Simulation summary

BaNbO3 (P63/mmc) by r²SCAN -> magnetic moment per atom 0.00 μB per atom